DFT results

Task: estimate the TASK on r2SCAN geometries result for Si3Ge:Tl (P-4m2, [Tl] = 7.5×10²⁰ cm⁻³, 6.25% of Ge sites) (ordered alloy, periodic array of neutral dopants, at the undoped r2SCAN lattice, no spin-orbit coupling) (remark: not checked against measurements).
Answer: energy of the conduction valley at 0.33 along Γ→Z above the CBM, undoped host 0.254 eV and Δ(E_valley − E_CBM) on doping for the conduction valley at fraction 0.33 from Γ toward Z 0.016 eV

Q: What does TASK on r2SCAN geometries give for Si3Ge (P-4m2) with Mg on 6.25% of the Ge sites (7.5×10²⁰ cm⁻³) (ordered alloy, periodic array of neutral dopants, at the undoped r2SCAN lattice, no spin-orbit coupling) (remark: not checked against measurements; its carriers are neither clearly free nor bound)?
A: The energy of the conduction valley at 0.33 along Γ→Z above the CBM, undoped host is 0.254 eV and the Δ(E_valley − E_CBM) on doping for the conduction valley at fraction 0.33 from Γ toward Z is -0.052 eV.